Simulation summary

| Compound | Space group | Case | Functional | Relative energy vs. the P31c polymorph [meV atom⁻¹] |
|---|---|---|---|---|
| beta-Si3N4 | P63/m | started as P63 | DFT-PBEsol | -0.57 |
| β-Ge3N4 | - | initialized in the P63 phase | DFT-PBEsol | 2.03 |